DFT results

[HSE06 ΔSCF on r2SCAN+rVV10 geometries] a-HfO₂ with F coverage of 6.7 nm⁻², surface Hf atom (bonded to 5 O and F, and to F of the adsorbate; 3.3 Å below the adsorbate-free surface's top heavy atom) beside intact adsorbed MoF6, 0.84 nm⁻² coverage (remark: its lab check passed, but had no case like this; one small patch, and a learned potential made the glass; the surface is metastable, as it has a lower form; a bond of the surface opens; less sure for a transition metal in a compound): core-level Hf 4f7/2 binding-energy shift (relative to the substrate's own line) = 0.53 eV